Calculated properties

formula, space group, system, method, remark, result
TiCu2, Cmcm, +0.75% uniaxial strain along [001], r2SCAN, -, electronic DOS in a window of about ±0.2 eV centered on the Fermi energy 0.521 states/eV per atom; ΔE vs. the undeformed cell 0.567 meV/atom; stress along the uniaxial loading direction (positive for tension) 1.651 GPa
LaPdCuZn, "R3m, No. 160", -, WC, -, electronic DOS in a window of about ±0.2 eV centered on the Fermi energy 0.621 states/eV per atom; mean Fermi velocity ⟨vF⟩ 4.864 10⁵ m/s
Ti₂CrCoPt₂Al₂, "Pmmm, No. 47", uniaxial [100] strain of +1.5%, PBEsol, -, electronic DOS in a window of about ±0.2 eV centered on the Fermi energy 0.473 states/eV per atom; spin polarisation near the Fermi level 6.73 %; largest on-site spin moment 0.604 μ_B; ΔE vs. the undeformed cell 1.813 meV/atom; stress along the uniaxial loading direction (positive for tension) 3.072 GPa
FeAuSb₄, "P2/m, No. 10", biaxially strained by -1.5% in the (001) plane, WC, -, electronic DOS in a window of about ±0.2 eV centered on the Fermi energy 0.491 states/eV per atom; ΔE vs. the undeformed cell 5.943 meV/atom; average in-plane stress (tensile positive) -2.924 GPa
Cr₃Sn, "Pm3̄n, No. 223", in the Mo₃Sn lattice, r2SCAN, -, electronic DOS in a window of about ±0.2 eV centered on the Fermi energy 1.429 states/eV per atom; spin polarisation near the Fermi level 68.38 %; largest on-site spin moment 3.304 μ_B
MoRu₂Zn, "Fm3̄m, No. 225", -, r2SCAN, -, electronic DOS in a window of about ±0.2 eV centered on the Fermi energy 0.208 states/eV per atom; mean Fermi velocity ⟨vF⟩ 4.704 10⁵ m/s; VRH shear modulus G 107.0 GPa; E_VRH 282.9 GPa; C11 382.1 GPa; C12 205.1 GPa
La₃Pt₂Ge₂, "Immm, No. 71", in the La₃Ni₂Ge₂ lattice, vdW-DF-cx, -, electronic DOS in a window of about ±0.2 eV centered on the Fermi energy 0.679 states/eV per atom
ZnAgSb, "P6₃mc, No. 186", -, r2SCAN, doubtful, electronic DOS in a window of about ±0.2 eV centered on the Fermi energy 0.344 states/eV per atom
Zn₂InSb₂, "P3̄m1, No. 164", -, sX-LDA, -, electronic DOS in a window of about ±0.2 eV centered on the Fermi energy 0.326 states/eV per atom
BaCa₂Sn, "Cmcm, No. 63", biaxially strained by -0.8% in the (001) plane, PBEsol, -, electronic DOS in a window of about ±0.2 eV centered on the Fermi energy 0.641 states/eV per atom; ΔE vs. the undeformed cell 0.656 meV/atom; average in-plane stress (tensile positive) -0.291 GPa
Pt5SnSb, P4/mmm, at 12 GPa, HSE06, -, electronic DOS in a window of about ±0.2 eV centered on the Fermi energy 0.280 states/eV per atom
Pd₅SnAs₂, "Immm, No. 71", -, PBEsol, -, electronic DOS in a window of about ±0.2 eV centered on the Fermi energy 0.501 states/eV per atom
Ga2TeS, P4/mmm, -, AM05, -, electronic DOS in a window of about ±0.2 eV centered on the Fermi energy 0.346 states/eV per atom
TaNb₆, "I4/mmm, No. 139", biaxially strained by +2.4% in the (001) plane, HSE06, "doubtful: the k-mesh, or the interpolation on it, may be too coarse", electronic DOS in a window of about ±0.2 eV centered on the Fermi energy 1.214 states/eV per atom
IrAgCuAl₅, "P3m1, No. 156", -, LDA, -, electronic DOS in a window of about ±0.2 eV centered on the Fermi energy 0.344 states/eV per atom
Pt₃Cu₂, "R3̄m, No. 166", -, r²SCAN+SOC, -, electronic DOS in a window of about ±0.2 eV centered on the Fermi energy 0.730 states/eV per atom
platinum disulphide, "P3̄m1, No. 164", in the NiS₂ lattice, rev-vdW-DF2, -, electronic DOS in a window of about ±0.2 eV centered on the Fermi energy 0.123 states/eV per atom; VRH shear modulus G 71.84 GPa; E_VRH 182.3 GPa; C11 319.2 GPa; C12 121.5 GPa; C13 93.43 GPa
Sn₄CSi₃, "Amm2, No. 38", -, r2SCAN, -, electronic DOS in a window of about ±0.2 eV centered on the Fermi energy 0.082 states/eV per atom
Cr₇Ge, "Pm3̄, No. 200", "under biaxial strain of +2% in the (111) plane, other dimensions fixed", HISS, -, electronic DOS in a window of about ±0.2 eV centered on the Fermi energy 0.494 states/eV per atom; ΔE vs. the undeformed cell 15.24 meV/atom; average in-plane stress (tensile positive) 10.23 GPa
ordered Mg₀.₅Zn₀.₅Ag, "P4/mmm, No. 123", -, PBEsol, -, electronic DOS in a window of about ±0.2 eV centered on the Fermi energy 0.255 states/eV per atom
AsS₂, "R3̄m, No. 166", -, r²SCAN+D4, -, electronic DOS in a window of about ±0.2 eV centered on the Fermi energy 0.527 states/eV per atom
Pt₄Ni₅, "I4/mmm, No. 139", "under biaxial strain of +1.6% in the (001) plane, other dimensions fixed", r2SCAN, -, electronic DOS in a window of about ±0.2 eV centered on the Fermi energy 1.197 states/eV per atom; spin polarisation near the Fermi level -72.36 %; largest on-site spin moment 0.947 μ_B
CoPt₃GeSi₃, "Pm, No. 6", "under biaxial strain of -2.4% in the (010) plane, other dimensions fixed", WC, -, electronic DOS in a window of about ±0.2 eV centered on the Fermi energy 0.263 states/eV per atom
ReMoO6, P4/mmm, -, BLYP, -, electronic DOS in a window of about ±0.2 eV centered on the Fermi energy 0.164 states/eV per atom